Computed values

B3LYP-D4/C-PCM with no outer waters predicts that the aqueous species Ga(NO3)2(H2O)4⁺ (octahedral, singlet, ligand bound by 2 O; ligand, in any protonation state: nitrate) has a shortest Ga–O bond distance to the ligand of 2.000 Å, a longest bond length from Ga to the ligand's O of 2.005 Å, a r_min(Ga–O_water) of 1.984 Å and a longest Ga–water bond distance of 2.014 Å.